{"formula": "trigonal sodium lithium molybdenum chloride (NaLiMoCl6)", "sg": "P-31c", "xc": "r2SCAN+U", "n(Mo 4d) per atom summed over filled states": 4.4, "n(Cl 3p) per atom summed over filled states": 5.5, "centre of gravity of the occupied Cl 3p states with respect to the top of the valence band [eV]": -2.13}
{"formula": "tetragonal strontium iridium tin nitride (Sr5IrSnN2)", "sg": "P4/mmm", "xc": "r2SCAN+rVV10", "n(N 2p) per atom summed over filled states": 4.5, "DOS-weighted average of E − EF over occupied N 2p states [eV]": -3.40}
{"formula": "orthorhombic intermetallic LaScGa", "sg": "Cmcm", "xc": "DFT-r2SCAN", "n(Ga 4s) per atom summed over filled states": 1.3, "DOS-weighted average of E − EF over occupied Ga 4s states [eV]": -5.79, "n(Ga 4p) per atom summed over filled states": 2.6, "DOS-weighted average of E − EF over occupied Ga 4p states [eV]": -1.17}
{"formula": "monoclinic potassium barium manganese bromide (K2BaMnBr6)", "sg": "P2_1/c", "xc": "r2SCAN+U+rVV10", "n(Br 4p) per atom summed over filled states": 5.7, "centre of gravity of the occupied Br 4p states with respect to the top of the valence band [eV]": -1.38}
{"formula": "Th3Al2C2", "sg": "I4/mmm", "xc": "DFT-r2SCAN", "n(C 2p) per atom summed over filled states": 3.2, "DOS-weighted average of E − EF over occupied C 2p states [eV]": -2.19}
{"formula": "orthorhombic intermetallic TiRuIrPt", "sg": "Pmmm", "xc": "DFT-r2SCAN", "n(Ti 3d) per atom summed over filled states": 2.8, "DOS-weighted average of E − EF over occupied Ti 3d states [eV]": -2.46, "n(Ru 4d) per atom summed over filled states": 7.3, "DOS-weighted average of E − EF over occupied Ru 4d states [eV]": -2.51, "n(Ir 5d) per atom summed over filled states": 7.9, "DOS-weighted average of E − EF over occupied Ir 5d states [eV]": -3.20}
{"formula": "In3AlF6", "sg": "Fm-3m", "xc": "DFT-r2SCAN", "n(F 2p) per atom summed over filled states": 5.6, "centre of gravity of the occupied F 2p states with respect to the top of the valence band [eV]": -4.39}
{"formula": "Ba3AgAl4", "sg": "Pmmn", "xc": "DFT-r2SCAN", "n(Ba 5p) per atom summed over filled states": 6.0, "DOS-weighted average of E − EF over occupied Ba 5p states [eV]": -14.06, "n(Ag 4d) per atom summed over filled states": 9.8, "DOS-weighted average of E − EF over occupied Ag 4d states [eV]": -5.28, "n(Al 3p) per atom summed over filled states": 2.7, "DOS-weighted average of E − EF over occupied Al 3p states [eV]": -1.78}